FeNiRh4Ga2 (space group P4/mmm, no. 123) was studied in r2SCAN, where its volume-normalised absorption cross-section of a small spherical particle in water over 400–700 nm equals 12 μm²/μm³ and its volume-normalised absorption cross-section of a small spherical particle in water over 700–1350 nm equals 3.3 μm²/μm³. Sb6O7(SO4)2 (space group Ccc2, no. 37) was studied in r2SCAN, where its valence-band separation Ev1 − Ev2 equals 0.00 eV. Within r2SCAN, Ca3Zr2NbN6 (space group C2/m, no. 12) is found to have an atomic volume of 12.8 Å³ per atom. Within r2SCAN+rVV10, Al2Se2S (space group I41md) is found to have an electron DOS effective mass of 0.40 m_e, a conduction band effective density of states Nc at 300 K of 6.4e+18 cm^-3, an energy separation between the two lowest conduction bands of 0.52 eV, an effective mass of a hole (m*h) of 0.67 m_e, a mh* (DOS) of 2.8 m_e and an effective DOS Nv (T = 300 K) of 1.2e+20 cm^-3. ScHf2ZrAs4 (space group P2/m, no. 10) was studied in r2SCAN, where its average atomic basin volume of scandium from Bader analysis equals 11.0 Å3, its average atomic basin volume of hafnium from Bader analysis equals 14.2 Å3, its average atomic basin volume of zirconium from Bader analysis equals 14.5 Å3 and its average atomic basin volume of arsenic from Bader analysis equals 26.5 Å3. Ir2ZnIn (space group P4/mmm, no. 123) was studied in r2SCAN, where its 5d orbital population per Ir atom (occupied states) equals 8.3, its Ir 5d-band center vs. EF (occupied states) equals -2.47 eV, its 3d orbital population per Zn atom (occupied states) equals 10, its Zn 3d-band center vs. EF (occupied states) equals -7.00 eV, its 5s orbital population per In atom (occupied states) equals 1.0 and its In 5s-band center vs. EF (occupied states) equals -7.11 eV. Na4Pd3O8 (space group R-3m, no. 166) was studied in r2SCAN with spin–orbit coupling, where its magnitude of the valence-band spin splitting equals 0.00 meV, its valence-band spin-splitting coefficient α equals 0.00 eV Å, its conduction band spin-splitting energy equals 0.00 meV and its conduction-band spin-splitting coefficient α equals 0.00 eV Å. Nb6CoAl (space group Pm-3, no. 200) was studied in r2SCAN, where its volume-normalised absorption cross-section of a small spherical particle in water over 400–700 nm equals 11 μm²/μm³ and its volume-normalised absorption cross-section of a small spherical particle in water over 700–1350 nm equals 2.8 μm²/μm³. Within r2SCAN+U, ZnCo(PO4)(OH) (space group P-1, no. 2) is found to have a splitting between the top valence band and the next same-spin band of 0.19 eV. Within r2SCAN, spinel ZnCr2Se4 is found to have a Pugh's ratio B/G of 2.08, a longitudinal wave speed cL of 4.83 km/s, a speed of sound (transverse waves) of 2.61 km/s, an average sound velocity of 2.92 km/s, a Debye temp. of 315 K and a κ_min of 0.74 W/mK. Na2NiFeF7 (space group Imma, no. 74) was studied in r2SCAN+U, where its width of the fully spin-polarized energy window below the VBM equals 0.17 eV and its opposite-spin conduction band edge above the CBM equals 2.32 eV. TiTaCo (space group Fmmm, no. 69) was studied in r2SCAN, where its zz component of the Ti electric-field-gradient tensor in its principal axis system equals 3.08 ×10²¹ V/m², its Ti-site field-gradient asymmetry parameter equals 0.83, its magnitude of the Ti quadrupole coupling constant equals 18.4 MHz, its highest NQR transition frequency for Ti equals 3.65 MHz, its zz component of the Ta electric-field-gradient tensor in its principal axis system equals 19.9 ×10²¹ V/m² and its Ta-site field-gradient asymmetry parameter equals 0.26.